crystal; case; theory; remark; result
bare, unpassivated NiSi(010) (space group No. 62, Pnma setting, b shortest); "surface Si atom (bonded to 4 Ni and Si, and to F of the adsorbate; 0.1 Å above the adsorbate-free surface's top heavy atom) beside reacted BF3 (split into BF2 (on Si) and F (on Si)), areal coverage of 0.89 per square nanometer"; RPBE ΔSCF on r²SCAN+rVV10 geometries; "its lab check passed, but had no case like this; the thin slab distorts; the surface is metastable, as it has a lower form; other products may be lower"; "core-level Si 2p3/2 binding energy (from the Fermi level, calibrated to one measured line) 100.08 eV; core-level Si 2p3/2 binding-energy shift (relative to the substrate's own line) 0.41 eV"
amorphous SiO2 with 4.1 Si-CH3 per nm²; "Si atom (in a molecule with no bond to the surface; bonded to 3 O and C) of intact adsorbed Si(nPr)(OMe)3, coverage 0.69 per nm²"; PBEsol ΔSCF on r²SCAN+rVV10 geometries; "its lab check passed, but had no case like this; one small patch, and a learned potential made the glass"; "core-level Si 2p3/2 binding energy (from the vacuum level of the adsorbate-free surface, calibrated to one measured line) 106.30 eV; core-level Si 2p3/2 binding-energy shift (relative to the substrate's own line) -1.53 eV"
bare Si(100), with buckled dimers (p(2×2)); "surface Si atom (bonded to 3 Si, and to Cl of the adsorbate; 0.3 Å below the adsorbate-free surface's top heavy atom) beside reacted SiMeCl3 (split into CH3Cl2Si (on Si) and Cl (on Si)), coverage 0.85 per nm²"; r²SCAN ΔSCF on r²SCAN+rVV10 geometries; "its lab check passed, but had no case like this; other products may be lower"; "core-level Si 2p3/2 binding energy (from the vacuum level of the adsorbate-free surface, calibrated to one measured line) 105.11 eV; core-level Si 2p3/2 binding-energy shift (relative to the substrate's own line) 0.87 eV; initial-state part of the Si 2p3/2 shift (relative to the substrate's own line) 0.66 eV; final-state (screening) part of the Si 2p3/2 shift (relative to the substrate's own line) 0.21 eV"
bare Ru(0001) surface; Si atom (bonded to N and 3 C) of intact adsorbed trimethyl(pyrrolidino)silane, areal coverage of 0.99 per square nanometer; PBEsol ΔSCF on r²SCAN+rVV10 geometries; "its lab check passed, but had no case like this; the hole is probably overscreened in this small cell"; core-level Si 2p3/2 binding energy (from the Fermi level, calibrated to one measured line) 100.96 eV
bare Mo(110) surface; "Si atom (in C2H6Si; bonded to 2 C, and to 3 Mo of the surface) of the adsorbed product of the step SiMe3* → SiMe2* + Me* (earlier: SiMe3(NMe2) dissociates at its bond to NMe2), areal coverage of 0.89 per square nanometer"; PBEsol ΔSCF on r²SCAN+rVV10 geometries; "its lab check passed, but had no case like this; the product may have lower forms"; core-level Si 2p3/2 binding energy (from the Fermi level, calibrated to one measured line) 99.40 eV
pristine RuAl (110) facet; "Si atom (in SiH2; bonded to 2 H, and to 2 Ru of the surface) of reacted SiH4 (split into SiH2 (on Ru) and 2 × H (on Ru)), areal coverage of 1.00 per square nanometer"; RPBE ΔSCF on r²SCAN+rVV10 geometries; "its lab check passed, but had no case like this; other products may be lower"; core-level Si 2p3/2 binding energy (from the Fermi level, calibrated to one measured line) 98.82 eV
CoSi2(111) without adsorbates, its outer trilayer consisting of one Co plane between two Si planes; "surface Si atom (bonded to 3 Co and 2 Si, and to S of the adsorbate; level with the adsorbate-free surface's top heavy atom) beside intact adsorbed COS, areal coverage of 0.91 per square nanometer"; PBEsol ΔSCF on r²SCAN+rVV10 geometries; "its lab check passed, but had no case like this; at best metastable, as a reacted form is lower"; "core-level Si 2p3/2 binding energy (from the Fermi level, calibrated to one measured line) 99.64 eV; core-level Si 2p3/2 binding-energy shift (relative to the substrate's own line) 0.06 eV"
bare Si0.5Ge0.5(100), with buckled dimers (p(2×2)); "surface Si atom (bonded to 3 Ge, and to C of the adsorbate; 0.4 Å below the adsorbate-free surface's top heavy atom) beside reacted AlMe3 (split into C2H6Al (on Ge and Si) and CH3 (on Si)), coverage 0.82 per nm²"; r²SCAN ΔSCF on r²SCAN+rVV10 geometries; "its lab check passed, but had no case like this; one random arrangement of the alloy; other products may be lower"; "core-level Si 2p3/2 binding energy (from the vacuum level of the adsorbate-free surface, calibrated to one measured line) 104.35 eV; core-level Si 2p3/2 binding-energy shift (relative to the substrate's own line) 0.14 eV; initial-state part of the Si 2p3/2 shift (relative to the substrate's own line) -0.04 eV; final-state (screening) part of the Si 2p3/2 shift (relative to the substrate's own line) 0.18 eV"
0.25 ML O(fcc)/Ir(111)-(2×2); Si atom (bonded to N and 3 C) of intact adsorbed SiMe3(NMe2), areal coverage of 0.98 per square nanometer; RPBE ΔSCF on r²SCAN+rVV10 geometries; "its lab check passed, but had no case like this; at best metastable, as a reacted form is lower; the hole is probably overscreened in this small cell"; core-level Si 2p3/2 binding energy (from the Fermi level, calibrated to one measured line) 100.48 eV
bare C54-TiSi2(001); "surface Si atom (bonded to 2 Si and 4 Ti, and to In of the adsorbate; level with the adsorbate-free surface's top heavy atom; one of 2 alike) beside reacted InMe3 (split into C2H6In (on Si and Ti) and CH3 (on Si)), coverage 0.64 per nm²"; r²SCAN ΔSCF on r²SCAN+rVV10 geometries; "its lab check passed, but had no case like this; the thin slab distorts; the surface is metastable, as it has a lower form; other products may be lower"; "core-level Si 2p3/2 binding energy (from the Fermi level, calibrated to one measured line) 99.01 eV; core-level Si 2p3/2 binding-energy shift (relative to the substrate's own line) 0.03 eV; initial-state part of the Si 2p3/2 shift (relative to the substrate's own line) 0.12 eV; final-state (screening) part of the Si 2p3/2 shift (relative to the substrate's own line) -0.09 eV"
clean β-Si3N4(0001) slab; "surface Si atom (bonded to 3 N, and to N of the adsorbate; 0.3 Å below the adsorbate-free surface's top heavy atom) beside intact adsorbed pyridine, areal coverage of 0.67 per square nanometer"; r²SCAN ΔSCF on r²SCAN+rVV10 geometries; "its lab check passed, but had no case like this; the surface is metastable, as it has a lower form"; "core-level Si 2p3/2 binding energy (from the vacuum level of the adsorbate-free surface, calibrated to one measured line) 107.34 eV; core-level Si 2p3/2 binding-energy shift (relative to the substrate's own line) 0.53 eV; initial-state part of the Si 2p3/2 shift (relative to the substrate's own line) 0.53 eV; final-state (screening) part of the Si 2p3/2 shift (relative to the substrate's own line) 0.00 eV"
bare, unpassivated (0001) surface of the α polymorph of Al2O3; Si atom (bonded to H and 3 Cl, and to O of the surface) of intact adsorbed SiHCl3, areal coverage of 0.73 per square nanometer; PBEsol ΔSCF on r²SCAN+rVV10 geometries; "its lab check passed, but had no case like this; at best metastable, as a reacted form is lower; a bond of the surface opens"; core-level Si 2p3/2 binding energy (from the vacuum level of the adsorbate-free surface, calibrated to one measured line) 108.55 eV
hydroxylated monoclinic HfO2(-111), with 2.3 terminal OH and 2.3 bridging OH per nm²; Si atom (bonded to 3 O and C, and to O of the surface) of intact adsorbed Si(nPr)(OMe)3, coverage 0.76 per nm²; r²SCAN ΔSCF on r²SCAN+rVV10 geometries; its lab check passed, but had no case like this; core-level Si 2p3/2 binding energy (from the vacuum level of the adsorbate-free surface, calibrated to one measured line) 107.08 eV